First-principles data

Calculations on the (1 1 0) face of TiWN (I41md, No. 109) (6.0 Å film) with v2-sregTM yield a workfunction of 3.74 eV.
With GGA-PBEsol, we obtain for Sc2Ti2Ge2N (I4/mmm, No. 139) a bulk modulus K of 128 GPa.
With HSE06+D3, we obtain for a two-dimensional crystal of diphosphorus trisulfide (Pmn21, No. 31) (4 layers) a ⟨dNN⟩ of 2.111 angstrom, a vertical distance between the top and bottom atoms of 18.46 angstrom and an average interlayer spacing of 5.352 angstrom.
Calculations on the (100) surface of InMnF3 (C2/m) (21.6 Å film) with HSE (remark: not the ground state) yield a ⟨dNN⟩ of 2.099 angstrom, a film thickness t from the outermost nuclear positions of 20.03 angstrom and a shortest interatomic distance of 1.984 angstrom.
With MN12-SX, we obtain for neutral Al_Ga (site 1 of 2) in GaAl2P3 (P3m1, No. 156) (48-atom cell) a computed largest gap near EF of 2.288 eV and a computed energy gap between occupied and unoccupied states of 2.288 eV.
Calculations on MgV2Cl6 (C2/m, No. 12) with r²SCAN+D3(BJ) (remark: not the ground state) yield an enthalpy of formation of -1.89 eV per atom.
With PBEsol+DMFT, we obtain for Mn2SnF6 (P-31m, No. 162) a largest screened d-shell local moment in the paramagnetic phase of 4.916 Bohr magnetons and an instantaneous d-shell moment (maximum over sites) of 4.925 Bohr magnetons.
With HSE12s, we obtain for Lu_Mo in layered hexagonal MgMoN2 (1 in 8) (remark: doubtful) a total spin magnetic moment of the cell of 0.778 Bohr magnetons and a largest on-site spin moment of 0.202 Bohr magnetons.
With LDA, we obtain for copper metasilicate (Pmma, No. 51) (remark: not the ground state) a largest on-site spin moment of 0.629 Bohr magnetons.
With sX-LDA, we obtain for a (001) film of RbAgS3 (about 10 Å thick (on the ordered crystal's own axes), with Se for the outermost S) a computed min. direct gap of 2.054 eV.
With OFR2, we obtain for Al substituting for Ga in Sc3GaO (P63/mmc) (1 in 6) (remark: doubtful: it includes the strain energy of another functional's geometry) a substitution energy of 0.29 eV.
With GGA-PBEsol, we obtain for neutral V_H (9-fold site) in gadolinium trihydride (P-3c1, No. 165) (24-atom cell) a mean outward displacement of first-shell atoms from the defect site of -0.035 angstrom and a max. displacement of host atoms of 0.110 angstrom.
Calculations on CdSn4Te5 (I4/mmm, No. 139) with GGA-PBEsol yield an enthalpy of formation of -0.28 eV per atom.
Calculations on MgCd3AsSe2I (P1, No. 1) with SCAN0 yield a computed bandgap energy of 2.51 eV.
Calculations on Se_O in Zn2OS (I-42d, No. 122) (1 in 10) with HSE yield a computed largest gap near EF of 2.346 eV and a computed energy gap between occupied and unoccupied states of 2.346 eV. Measurements on ZnO0.5S0.5 (alloy) find a band gap of 2.6 eV (film).
Calculations on the (1 1 0) face of marcasite-type platinum dibismuthide (8.6 Å film) with HSE yield a workfunction of 4.27 eV.